compound & symmetry & case & functional & remark & result \\
\hline
zinc-blende InP & F-43m, No. 216 & (H_i–P_In) defect complex, charge +1, C3v symmetry & RPBE at r2SCAN's lattice & further local modes may be missing & bond length H-P (at the defect, 64-site cell, one k-point) 1.440 Å; mean distance from P to 3 P neighbours (for the defect's P, 64-site cell, one k-point) 2.276 Å \\
reaction Ru(Me-amd)2(CO)2* → Ru(Me-amd)2(CO)* + CO* on Ru(0001) & - & Me-amd: N,N'-dimethylacetamidinate & rev-vdW-DF2 & this method missed its lab check; the barrier may be far too high, as the path may not begin at the reactant's lowest pose & activation barrier from the adsorbed reactant 0.25 eV; energy of the transition state relative to the gas-phase reactant -4.47 eV \\
Pt & Fm-3m, No. 225 & decohesion between adjacent (311) planes, with a stepped cut in a cell of 2.79 × 9.24 Å & PBEsol on rescaled r2SCAN geometries & not checked against measurements & relaxed work of separation (both faces together, for the lowest structure found in r2SCAN) 4.33 J/m² \\
clean (-111)-oriented monoclinic ZrO2 surface & - & surface Zr atom (bonded to 6 O, and to Cl of the adsorbate; 1.3 Å below the adsorbate-free surface's top heavy atom; one of 3 alike) beside intact adsorbed TiCl4, coverage 0.75 per nm² & r2SCAN ΔSCF on r2SCAN+rVV10 geometries & its lab check passed, but had no case like this; less sure for a transition metal in a compound & core-level Zr 3d5/2 binding-energy shift (relative to the substrate's own line) 0.08 eV; initial-state part of the Zr 3d5/2 shift (relative to the substrate's own line) 0.08 eV; final-state (screening) part of the Zr 3d5/2 shift (relative to the substrate's own line) 0.00 eV \\
Co(iPr-dad)2 adsorbed on Si-terminated CoSi2(111) precovered with 4.0 CH3 per nm² & - & 1.49 nm² cell, iPr-dad: 1,4-diisopropyl-1,4-diazabutadiene & RPBE//rev-vdW-DF2 & the same calculation in rev-vdW-DF2 missed its lab check on clean surfaces & adsorption energy (negative if bound) 0.69 eV; change in adsorption energy from the clean surface (positive if weaker) 0.28 eV \\
bare monoclinic HfO2(001) & - & Si atom (bonded to 4 Cl, and to 2 O of the surface) of intact adsorbed SiCl4, coverage 0.95 per nm² & PBEsol ΔSCF on r2SCAN+rVV10 geometries & its lab check passed, but had no case like this; the surface is metastable, as it has a lower form; at best metastable, as a reacted form is lower & core-level Si 2p3/2 binding energy (from the vacuum level of the adsorbate-free surface, calibrated to one measured line) 107.80 eV \\
In-Zn-O in the amorphous phase (In:Zn at. ratio 5:1) & - & In atom (bonded to 5 O; 3.63 Å from the defect) at interstitial H (charge -1; as H on metal; nearest metals In at 1.8 Å, In at 1.9 Å, Zn at 2.2 Å, Zn at 3.5 Å and In at 3.5 Å) & DFT (r2SCAN) & not checked against measurements; a learned potential made the glass; usually not the lowest form at this charge; without the cell's charged background, about 0.2 eV higher per unit of positive charge; with the core hole its sign may differ & initial-state In 1s binding-energy shift (relative to its element's mean in the defect-free film) 0.22 eV; initial-state In 1s binding-energy shift (relative to the same atom without the defect) 0.04 eV \\
regular Al-O bond near the Al2O3/4H-SiC(0001) interface & - & 1.3 Å into the amorphous Al2O3 from interface 1, the Si face, (0001), of 4H-SiC against Al2O3, total charge 0, reaction: Al-O + H2 → Al-H + H-O & r2SCAN+rVV10 & one path at one site in one model; the bonds that change differ from those named; not checked against measurements & energy of the initial state relative to the neutral site alone and H2 in the gas 0.48 eV; energy of the transition state relative to the neutral site alone and H2 in the gas 1.68 eV; energy of the final state relative to the neutral site alone and H2 in the gas 1.34 eV \\
Cu & Fm-3m, No. 225 & foreign Sb atom on the (111) crystal face, unreconstructed, with the B step (close-packed, with a triangular microfacet), on the vicinal (332) surface with terraces 11.7 Å wide, one Sb per 7.6 Å of step, with Sb as an adatom on the terrace, in an fcc hollow & DFT (PBEsol) & not checked against measurements; on a coarse k-mesh & energy above its best site as an adatom on the terrace 0.02 eV \\
a 2-atom Zn cluster on TiN(111), with a full layer of F in the places of the next N & - & lowest form found, unreacted with the surface & RPBE & the same calculation in r2SCAN+rVV10 missed its lab check; an idealized termination & binding energy per atom against isolated adatoms (positive if bound) -0.01 eV; energy to detach one atom as an isolated adatom -0.01 eV; energy per atom relative to the bulk metal 0.72 eV; binding energy per atom against free atoms (positive if bound) 0.02 eV \\
carbon substituting for oxygen together with added hydrogen near the amorphous HfO2/amorphous InGaZnO4 interface & - & 1.0 Å into the amorphous InGaZnO4 from interface 2 & hybrid DFT (HSE06) & one site in one model; one charge is only metastable; this method missed its lab check & transition level above valence band of amorphous InGaZnO4 (+1/0) 4.19 eV \\
LiF(100) facet & - & ligand transfer F* + BCl3 → Cl* + BFCl2, which hands Cl to a top Li atom (originally bonded to 5 F), 1.18 nm² cell & r2SCAN+rVV10 & not checked against measurements & adsorption energy before reaction (negative if bound) -0.81 eV; reaction energy (from the separated reactants to the separated products) -0.31 eV; reaction energy (from the separated reactants to the adsorbed products, before desorption) -0.62 eV; desorption energy of the gaseous product 0.31 eV \\
Cu3Pd & Pm-3m, No. 221 & decohesion between adjacent (111) planes, L12 structure, cut between atomic planes 2.12 Å apart, with Cu and Pd outermost on both sides & RPBE on rescaled r2SCAN geometries & not checked against measurements & relaxed work of separation (both faces together, in the 1×1 cell) 2.15 J/m²; rigid work of separation (both faces together, unrelaxed) 2.17 J/m²; peak traction (in rigid separation, estimated at r2SCAN's peak opening) 17.5 GPa \\
adsorbate-free GaP(110) & - & etch step XeF2(g) → F (on 1 Ga) + XeF (near the surface, with no covalent bond to it) (XeF2 breaking its Xe-F bond), 1.25 nm² cell & RPBE//r2SCAN+rVV10 & not checked against measurements & adsorption energy before reaction (negative if bound) -0.15 eV; reaction energy (from the separated reactants to the product) -0.72 eV \\
HfZrO4 & Pc & Si on Hf's site next to Sr on Hf's site, polar orthorhombic phase, Hf and Zr in alternate (001) planes, charge -1, spin 1/2, about C1 symmetry, nucleus: Zr with 7 O at 2.06 to 2.34 Å, 2.15 Å from the atom with the most spin & hybrid DFT (HSE06) & this charge is never the stable one; the isotropic part lacks core polarization & axial ⁹¹Zr hyperfine coupling b (A∥ = a + 2b) -2.80 MHz \\
cubic O3Sc2 & Ia-3, No. 206 & (H_i–Va_O) defect complex, charge +1, C1 symmetry, local vibrational mode: the highest of 3 & RPBE at r2SCAN's lattice & the H fills the vacancy & harmonic wavenumber 1147 cm-1 \\
bare InAs(110) & - & etch step Cl2(g) → Cl (on 1 As) + Cl (on 1 In) (Cl2 breaking its Cl-Cl bond), 1.57 nm² cell & r2SCAN+rVV10 & charges from the smooth valence density & total Bader charge of the atoms that came from the gas (with the products adsorbed) -1.10 e \\
Ga-Zn-O in the amorphous phase (Ga:Zn at. ratio 5:1) & - & Ga atom (bonded to 5 O; 2.55 Å from the defect) at interstitial H (charge -1; as a hydroxyl; nearest metals Ga at 2.4 Å, Ga at 2.5 Å, Ga at 2.5 Å, Ga at 2.7 Å and Ga at 2.9 Å) & DFT (r2SCAN) & not checked against measurements; a learned potential made the glass; metals trap two of the electrons; includes a lasting rearrangement of the glass; without the cell's charged background, about 0.2 eV higher per unit of positive charge; with the core hole its sign may differ & initial-state Ga 1s binding-energy shift (relative to its element's mean in the defect-free film) -0.14 eV; initial-state Ga 1s binding-energy shift (relative to the same atom without the defect) -0.01 eV \\
α-cristobalite SiO2(101) with 4.9 single Si-OH groups per nm² & - & reaction O-Fe(C5H5)* + H2S → O-Fe(SH)* + CpH (co-reactant's ligand exchange; following O-H* + FeCp2 → O-Fe(C5H5)* + CpH; the grafted Fe is bonded to one O and one OH of the surface), 1.63 nm² cell & transition-state theory on rev-vdW-DF2//r2SCAN+rVV10 & r2SCAN+rVV10 missed its lab check on barriers; the products lie above the transition state & log10 of the rate of crossing the barrier in s⁻¹ (from the gas at 1 Torr, per free site, 100 °C) 1.3; log10 of the rate of crossing the barrier in s⁻¹ (from the gas at 1 Torr, per free site, 200 °C) 1.4; log10 of the rate of crossing the barrier in s⁻¹ (from the gas at 1 Torr, per free site, 300 °C) 1.6; log10 of the rate of crossing the barrier in s⁻¹ (from the gas at 1 Torr, per free site, 400 °C) 1.7; log10 of the rate constant of crossing the barrier in s⁻¹ (from the adsorbed state, 100 °C) 6.2; log10 of the rate constant of crossing the barrier in s⁻¹ (from the adsorbed state, 200 °C) 7.6 \\
reaction 3 MoI4(g) + 13 SiCl4(g) + 8 H2(g) → Mo3Si(s) + 12 SiCl3I(g) + 16 HCl(g) & - & - & RPBE//rev-vdW-DF2 & this method missed its lab check, putting depositions too far uphill & electronic reaction energy 6.55 eV; reaction free energy with each gas at 1 bar (200 °C) 3.12 eV; reaction free energy with each gas at 1 bar (300 °C) 2.39 eV; reaction free energy with each gas at 1 bar (400 °C) 1.68 eV \\
amorphous oxide with a metal composition of In:Ga:Zn = 1:4:1 & - & O atom (bonded to 1 In and 3 Ga; to 1 In and 2 Ga without the defect; 2.65 Å from the defect) at an O vacancy holding two H (charge 0; as two H on metals; the missing O was bonded to 2 Ga and 1 Zn; nearest metals Ga at 1.8 Å, Ga at 2.4 Å, Zn at 2.6 Å, Ga at 3.0 Å and Ga at 3.6 Å) & DFT (r2SCAN) & such values missed their lab check; a learned potential made the glass; includes a lasting rearrangement of the glass & quadrupole coupling C_Q of ¹⁷O -1.68 MHz; field-gradient asymmetry η 0.71 \\
rutile O2Sn & - & (Al_Sn–Al_Sn) defect complex, charge -1, spin 1/2, about Cs symmetry, nucleus: Sn with 6 O at 2.05 to 2.11 Å, 3.55 Å from the atom with the most spin & PBEsol on HSE06 geometries & - & net spin on the atom (in its Voronoi cell) -0.001 electrons \\
InMe3 adsorbed on AlN(10-10), with one OH on each top Al and one H on each top N & - & coverage 1.08 per nm², intact & HSE06-D3//r2SCAN+rVV10 & not checked against measurements; the surface is metastable, as it has a lower form & adsorption energy (negative if bound) -1.04 eV \\
Mg/W co-substituted AlN in the layered hexagonal phase, kept flat, with cation-site fractions of 37.5% and 12.5%, respectively & - & stress-free, one quasi-random Al24Mg18W6N48 cell & DFT (PBEsol) & not checked against measurements & lattice constant a 3.431 Å; lattice constant c 4.270 Å \\